Crystal & Space group & System & Method & Result \\
\hline
monoclinic Pt2V2SSe7 & Pm, no. 6 & - & PBEsol+DMFT & highest long-lived on-site d-electron moment in the paramagnetic (PM) phase 1.050 μ_B; max. d-shell μ_inst 1.998 μ_B \\
tetragonal Pt2CoZr & I4/mmm, no. 139 & - & PBEsol+DMFT & highest long-lived on-site d-electron moment in the paramagnetic (PM) phase 1.209 μ_B; max. d-shell μ_inst 1.707 μ_B; QP mass enhancement 3.197 \\
hexagonal GaMnMg14 & P-6m2, no. 187 & neutral interstitial N (N_i), 48-atom host supercell & PBEsol+DMFT & highest long-lived on-site d-electron moment in the paramagnetic (PM) phase 3.411 μ_B; max. d-shell μ_inst 3.515 μ_B \\
Pt4Co5 & - & (110)-oriented film, thickness ≈ 11 Å, indexed as {100} in the underlying cubic cell, Fe substituted for the outermost Co & PBEsol+DMFT & highest long-lived on-site d-electron moment in the paramagnetic (PM) phase 2.776 μ_B; max. d-shell μ_inst 2.946 μ_B \\
trigonal MnY6As2 & P31m, no. 157 & Ga dopant on an As site (Ga_As), 1 in every 6 substituted & PBEsol+DMFT & highest long-lived on-site d-electron moment in the paramagnetic (PM) phase 0.898 μ_B; max. d-shell μ_inst 2.400 μ_B \\
monoclinic NiScLaS3 & P2_1/m, no. 11 & Cl dopant on a S site (Cl_S) (4-fold site), 1 in every 12 substituted & PBEsol+DMFT & highest long-lived on-site d-electron moment in the paramagnetic (PM) phase 0.099 μ_B; max. d-shell μ_inst 0.959 μ_B \\
tetragonal Mn2WSi & P4/mmm, no. 123 & neutral Si vacancy (V_Si), 32-atom host supercell & PBEsol+DMFT & highest long-lived on-site d-electron moment in the paramagnetic (PM) phase 0.469 μ_B; max. d-shell μ_inst 1.921 μ_B \\
tetragonal SbVO4 & I4_1md, no. 109 & - & PBEsol+DMFT & highest long-lived on-site d-electron moment in the paramagnetic (PM) phase 1.944 μ_B; max. d-shell μ_inst 2.151 μ_B \\